First-principles data

C₂O₇Ti₂ (C2/m)
functional: r²SCAN+rVV10
remark: without LO-TO splitting
top zone-centre optical mode: 1705 cm^-1